Simulation summary

BaInGa2Ge (space group C2), (100) surface, 7.2 Å film | MACE-MPA-0 (machine-learned potential) | E_surf: 0.4 J/m²
Al3 Nb5(1 0 1) (space group I4/mcm), film thickness 11.3 Å | HSE06 (remark: doubtful: it includes the strain energy of another functional's geometry) | E_surf: 2.4 J/m²